{"compound": "WTiO4", "space_group": "I41md, #109", "method": "OFR2", "density of states within about 0.4 eV of the Fermi level [states/eV per atom]": 0.517}
{"compound": "NiSi (nickel monosilicide)", "space_group": "Pmmn, #59", "method": "HISS", "density of states within about 0.4 eV of the Fermi level [states/eV per atom]": 0.185}
{"compound": "NiPdCu4Zn6", "space_group": "I4/mmm, #139", "method": "HSE06", "remark": "doubtful: it includes the strain energy of another functional's geometry", "energy of mixing from NiCu2Zn3 and PdCu2Zn3 in the P4/mmm structure [meV/atom]": 6.908}
{"compound": "TaMo3S4Se4", "space_group": "P1, #1", "system": "P atom occupying a Se lattice site (site 3 of 4), on 1 of 8 sublattice sites", "method": "BEEF-vdW", "remark": "doubtful: it includes the strain energy of another functional's geometry", "substitution energy [eV]": 1.23}
{"compound": "BiInO3 (bismuth indate)", "space_group": "Pna21, #33", "system": "(0 1 0) slab, 8.4 Å thick film", "method": "HSE06", "electron affinity [eV]": 2.63}
{"compound": "RbNdO2", "space_group": "R-3m", "system": "(11-20) surface, 3.6 Å film", "method": "PBEsol", "ionization potential [eV]": 1.67}
{"compound": "Cu2AsO4", "space_group": "I41/amd, #141", "system": "neutral Cu vacancy, 28-atom supercell", "method": "r2SCAN", "density of states within about 0.4 eV of the Fermi level [states/eV per atom]": 0.221, "spin polarisation near the Fermi level [%]": -99.86, "net spin moment of the cell [μB]": 5, "largest spin moment on one atom [μB]": 0.556}
{"compound": "La2AsTe", "space_group": "P4/mmm, #123", "method": "AM05", "remark": "doubtful: it includes the strain energy of another functional's geometry", "formation energy [eV/atom]": -1.56}
{"compound": "Ti2RhPtCu2Al2", "space_group": "P-4m2, #115", "system": "neutral Al on the Cu site (site 2 of 2), 32-atom supercell", "method": "r2SCAN", "mean outward shift of the defect site's first shell of neighbours [Å]": 0.060, "largest shift of a host atom [Å]": 0.069}
{"compound": "Mg6Rh2Pd", "space_group": "P-3m1", "system": "Sn substituting for Mg (next to 3 Mg, 1 Pd and 3 Rh), 1 in 24", "method": "MACE-MPA-0 (machine-learned potential)", "substitution energy [eV]": -0.27}
{"compound": "TiCoSn", "space_group": "Pnma, #62", "system": "(1 0 0) slab, 12.4 Å thick film", "method": "r²SCAN+rVV10", "density of states within about 0.2 eV of the Fermi level [states/eV per atom]": 0.576}
{"compound": "Co4B6O13", "space_group": "I-43m, #217", "system": "Fe atom occupying a Co lattice site, on 1 of 8 sublattice sites", "method": "rMS-RPBEl", "remark": "not the ground state", "net spin moment of the cell [μB]": 25, "largest spin moment on one atom [μB]": 3.637}
{"compound": "WPt2Ni2", "space_group": "C2/m", "method": "r²SCAN+rVV10", "calculated band gap [eV]": 0.00}
{"compound": "MnGaAl2", "space_group": "I4/mmm", "system": "(100) surface, 5.6 Å film", "method": "SOGGA", "remark": "doubtful: it includes the strain energy of another functional's geometry", "surface energy [J/m2]": 1.80}
{"compound": "NaAuC2", "space_group": "P4/mmm, #123", "system": "(1 1 0) slab, 7.9 Å thick film", "method": "PBEsol", "ionization potential [eV]": 5.40}
{"compound": "Sc2MnS4", "space_group": "C2/m, #12", "system": "Cl atom occupying a S lattice site (4-fold site), on 1 of 16 sublattice sites", "method": "LDA", "remark": "doubtful", "net spin moment of the cell [μB]": 0.308, "largest spin moment on one atom [μB]": 4.489}
{"compound": "Fe4Pd3Ni", "space_group": "C2/m, #12", "system": "(0 1 0) slab, 6.8 Å thick film", "method": "PBEsol", "work function [eV]": 4.42}
{"compound": "VNiGa", "space_group": "P63/mmc, #194", "system": "(11-20) slab, 8.2 Å thick film", "method": "r2SCAN", "surface energy [J/m2]": 1.92}
{"compound": "CaAg2", "space_group": "C2/c, #15", "method": "PBEsol", "density of states within about 0.4 eV of the Fermi level [states/eV per atom]": 0.392}
{"compound": "HfAlC2", "space_group": "P4/mmm, #123", "system": "(1 1 0) slab, 11.3 Å thick film", "method": "r2SCAN", "density of states within about 0.2 eV of the Fermi level [states/eV per atom]": 0.571}
{"compound": "La3Pt2Cu4", "system": "(001) surface slab, film thickness ca. 8 Å, Miller–Bravais indices {10-11} in the hexagonal parent, Ni substitution at the outermost Cu positions", "method": "r2SCAN", "work function [eV]": 2.90}
{"compound": "ordered GaP0.2Sb0.8", "space_group": "Imm2, #44", "method": "HSE06", "lattice constant a [Å]": 4.245, "lattice constant b [Å]": 21.23, "lattice constant c [Å]": 5.984, "density [g/cm³]": 5.337, "mean distance to the nearest neighbour [Å]": 2.542, "shortest distance between two atoms [Å]": 2.383}
{"compound": "CaAg2Ge2", "space_group": "I4/mmm, #139", "system": "neutral Ag vacancy, 25-atom host supercell, chemical potentials taken from the elemental phases", "method": "mBEEF", "remark": "doubtful: it includes the strain energy of another functional's geometry", "formation energy [eV]": 1.06}
{"compound": "FeSnPb2O6", "space_group": "R3", "method": "rVV10", "remark": "doubtful", "volume [Å³/atom]": 15.5}